ωB97M-V//r2SCAN+rVV10 gives the reaction O-H* + HfCl4 → O-HfCl3* + HCl at a full inhibitor layer of aniline (bound by aniline → C6H6N* + H*; 1.4 per nm²) on amorphous SiO2 dried to 1.4 free OH per nm², with strained Si atoms exposed (1.45 nm² cell) (remark: not checked against measurements; one patch of a glass that a learned potential made; the slab has a lower form) a transition-state energy relative to the separated reactants of -0.65 eV, an activation energy Ea referenced to the adsorbed state of 0.72 eV, a TS energy on the inhibited surface relative to that on the uninhibited surface, each at its best site of -0.37 eV, an energy of the adsorbed products relative to the separated reactants of -1.17 eV and a reaction energy from the separated reactants to the separated products of -0.64 eV.